Computed values

| Formula | Space group | Theory | Result |
|---|---|---|---|
| monoclinic InCrTe₄ | #12 | r²SCAN+rVV10 | field gradient Vzz (In) -3.49 ×10²¹ V/m²; field gradient's asymmetry (In) 0.16; quadrupole coupling size (In) 65.1 MHz; highest NQR line (In) 10.8 MHz; field gradient Vzz (Cr) 1.19 ×10²¹ V/m²; field gradient's asymmetry (Cr) 0.06 |
| monoclinic Ba₂CuGa | #11 | r²SCAN | field gradient Vzz (Cu) -6.46 ×10²¹ V/m²; field gradient's asymmetry (Cu) 0.13; quadrupole coupling size (Cu) 34.4 MHz; highest NQR line (Cu) 17.2 MHz; field gradient Vzz (Ga) -5.33 ×10²¹ V/m²; field gradient's asymmetry (Ga) 0.41 |
| monoclinic AgCu₂F₆ | #12 | r²SCAN+U | field gradient Vzz (Ag) -17.8 ×10²¹ V/m²; field gradient's asymmetry (Ag) 0.01; field gradient Vzz (Cu) -22.2 ×10²¹ V/m²; field gradient's asymmetry (Cu) 0.06; quadrupole coupling size (Cu) 118 MHz; highest NQR line (Cu) 59.2 MHz |
| tetragonal Ti₃FePt₁₂ | #123 | r²SCAN | field gradient Vzz (Fe) 0.97 ×10²¹ V/m²; field gradient's asymmetry (Fe) 0.78 |